Simulation summary

ZnMoF6 in R-3, no. 148 / PBEsol / volume per atom 13.4 Å³/atom
CoFe6 in R-3m / MACE-MPA-0 (machine-learned potential) (remark: without LO-TO splitting) / highest Γ-point phonon frequency 186 cm⁻¹